Calculated properties

When the etch step (*O)3Si(OH) + HF(g) → (*O)2SiF(OH) + *OH (HF breaking the Si-O back bond) on α-quartz SiO2(10-10) with 7.6 vicinal silanols per nm² (1.31 nm² cell) is calculated with transition-state theory on HSE06-D3(BJ)//r2SCAN+rVV10 (remark: r2SCAN+rVV10 missed its lab check on barriers), the log10 of the forward rate per vacant site (s⁻¹) from the gas at a reactant partial pressure of 1 Torr and 25 °C is -22.6, the log10 of the forward rate per vacant site (s⁻¹) from the gas at a reactant partial pressure of 1 Torr and 250 °C is -12.0, the log10 of the forward rate per vacant site (s⁻¹) from the gas at a reactant partial pressure of 1 Torr and 600 °C is -6.3, the log10 k (k in s⁻¹, reaction from the adsorbed state, 25 °C) is -22.5, the log10 k (k in s⁻¹, reaction from the adsorbed state, 250 °C) is -7.6 and the log10 k (k in s⁻¹, reaction from the adsorbed state, 600 °C) is 0.4.